Computed values

## α-cristobalite SiO2(101) with 4.9 Si-H per nm², recoil ejection of O from the surface, O atom 1.34 Å below the topmost atom, with 2 O-Si bonds to the surface, 12.53 eV recoil along the outward surface normal, 1.63 nm² cell, 0 K, single trajectory
r2SCAN molecular dynamics results
magnetisation integrated within the O's atomic spheres at t = 4.49 fs: 0.00 Bohr magnetons
magnetisation integrated within the O's atomic spheres at t = 9.61 fs: 0.00 Bohr magnetons
magnetisation integrated within the O's atomic spheres at t = 15 fs: 0.41 Bohr magnetons
magnetisation integrated within the O's atomic spheres at t = 23.51 fs: 1.13 Bohr magnetons
magnetisation integrated within the O's atomic spheres at t = 34.95 fs: 1.22 Bohr magnetons
magnetisation integrated within the O's atomic spheres at t = 51.24 fs: 1.33 Bohr magnetons